First-principles data

With WC, we obtain for YCd5 intermetallic (F-43m) a density of states within about 0.2 eV of the Fermi level of 0.476 states/eV per atom.

Calculations on MgPt2In intermetallic (I4/mmm) with HSE06 (remark: without LO-TO splitting) yield a highest zone-center phonon of 286 cm⁻¹.

Calculations on the platinum indium boride Pt2In2B (Immm) with r²SCAN yield a density of 12.52 g/cm³, a mean distance to the nearest neighbour of 2.459 Å, a lattice constant a of 3.523 Å, a lattice constant b of 5.456 Å, a lattice constant c of 8.706 Å and a mean distance from the Pt site to its 2 nearest neighbours of 2.193 Å.

With MS-B86bl, we obtain for the manganese rhodium germanide Mn2RhGe (P4/mmm) a magnetic moment of 1.80 μB per atom.

With AK13, we obtain for InBNAs (Amm2) a hole mass (harmonic mean over directions) of 0.299 m_e.

With PBEsol, we obtain for Ni2Sn3 (P-3m1) a volume of 18.5 Å³ per atom.

With PBEsol, we obtain for Cd3PI3 (Pm) a lowest optical phonon at the zone centre (negative if imaginary) of 23.84 cm⁻¹, a mean electronic relative permittivity of 5.849 and a long-wavelength refractive index (mean over directions) of 2.418.

With PBEsol, we obtain for Zr2TiGa intermetallic (P4/mmm) (on the lattice of Zr2TiSn) a resistivity times mean free path, ρλ (along c) of 17.17 10⁻¹⁶ Ω m².

Calculations on Ca2PdIn (P4/mmm) with PBEsol yield a resistivity times mean free path, ρλ (in the basal plane) of 13.52 10⁻¹⁶ Ω m², a resistivity times mean free path, ρλ (along c) of 10.02 10⁻¹⁶ Ω m², a Poisson's ratio (Hill average) of 0.309, a longitudinal speed of sound in a polycrystal of 3.816 km/s, a transverse speed of sound in a polycrystal of 2.006 km/s and an elastic Debye temperature of 231.6 K.

With PBEsol+D3, we obtain for Bi4TeSO12 (C222) (remark: doubtful) a hole mass (harmonic mean over directions) of 1.698 m_e.

Calculations on GaAl3P3Sb (Cm) (at 1 GPa) with HSE06 yield a volume of 22.2 Å³ per atom.

With HSE06+D3(BJ), we obtain for Hf2TaWS4Se4 (C2/m) a volume of 20.1 Å³ per atom.